## TmCuO2 in R-3m
r2SCAN results
κ_L along a at room temperature (BTE, r2SCAN): 20.58 W/mK
lattice thermal conductivity along the b axis at room temperature (BTE, r2SCAN): 20.58 W/mK
κ_L along c at room temperature (r2SCAN-BTE): 24.26 W/mK
Λ_50 at room temperature (phonon BTE, r2SCAN): 177.3 nm
κ_L (avg., isotopically pure, 300 K, r2SCAN-BTE): 22.03 W/mK
r2SCAN BTE 4ph share of heat-carrying phonon scattering at room temperature: 14.2 %

## calcite-type ScBO3
HSE06 results
calculated band-gap energy: 6.3 eV

## Hg3CdTe4 in P-43m, No. 215
r2SCAN results
incompressibility: 40 GPa

## Gd2O2Te in I4/mmm, No. 139
r2SCAN results
shear modulus G: 41 GPa
Young's modulus: 106 GPa

## MgAl10GeN12 in P-42m, No. 111
HSE06 results
calculated band-gap energy: 4.5 eV

## cubic ZrC
r2SCAN results
formation enthalpy: -1.0 eV atom⁻¹
experiment: formation enthalpy -1.05 eV/atom (298 K)

## Ba3Ca in P63/mmc, No. 194
r2SCAN results
formation enthalpy: 0.0 eV atom⁻¹

## trirutile Cr2WO6
r2SCAN+U+rVV10 results
formation enthalpy: -2.3 eV atom⁻¹